According to vdW-DF2, ZrCp(NMe2)3 adsorbed on bare NiSi(010), in the setting Pnma, whose b is the shortest axis (coverage 0.44 per nm², intact) (remark: the thin slab distorts; the surface is metastable, as it has a lower form) has a d_min(N_ads-Si_surf) of 2.01 Å.

At the r²SCAN+rVV10 level, NMe3 adsorbed on bare CoSi2(111), ending in a Si-Co-Si trilayer (intact molecule, surface coverage 0.91 nm^-2) shows a d_min(N_ads-Si_surf) of 2.04 Å, a largest change in C-N bond length on adsorption of 0.035 Å and a largest change in C-H bond length on adsorption of -0.016 Å.